Calculated properties

LDA gives Ti$_2$ZrMoSi$_4$ (Pm) (+2.4% uniaxial strain along [100]) a volume of 14.8 Å³ per atom.
PET-MAD-S 1.6 (machine-learned potential) gives Cu$_2$AuAg (Pmm2) (+1% biaxial strain in the (001) plane) a volume of 14.8 Å³ per atom.